Simulation summary

r2SCAN predicts that Ca3IrN3 (No. 176) has a small-sphere absorption in water over the 400–700 nm range of 7.5 μm²/μm³ and a small-sphere absorption in water over the 700–1350 nm range of 7.6 μm²/μm³.
r2SCAN predicts that HfRu2RhB (No. 123) has a small-sphere absorption in water over the 400–700 nm range of 6.4 μm²/μm³ and a small-sphere absorption in water over the 700–1350 nm range of 5.0 μm²/μm³.
r2SCAN gives Au4Ga3 (I4/mmm) a small-sphere absorption in water over the 400–700 nm range of 12 μm²/μm³ and a small-sphere absorption in water over the 700–1350 nm range of 2.7 μm²/μm³.
r2SCAN predicts that La4Ni2Sn5 (No. 12) has a small-sphere absorption in water over the 400–700 nm range of 14 μm²/μm³ and a small-sphere absorption in water over the 700–1350 nm range of 5.0 μm²/μm³.
r2SCAN gives MoAl12 (No. 204) a small-sphere absorption in water over the 400–700 nm range of 7.0 μm²/μm³ and a small-sphere absorption in water over the 700–1350 nm range of 2.3 μm²/μm³.
r²SCAN+rVV10 predicts that BaSrZnGa (No. 160) has a small-sphere absorption in water over the 400–700 nm range of 39 μm²/μm³ and a small-sphere absorption in water over the 700–1350 nm range of 6.7 μm²/μm³.
r2SCAN gives HfMoIr6 (P4/mmm) a small-sphere absorption in water over the 400–700 nm range of 7.4 μm²/μm³ and a small-sphere absorption in water over the 700–1350 nm range of 2.7 μm²/μm³.
r2SCAN gives Sr2GaSi2 (C2/m) a small-sphere absorption in water over the 400–700 nm range of 13 μm²/μm³ and a small-sphere absorption in water over the 700–1350 nm range of 9.2 μm²/μm³.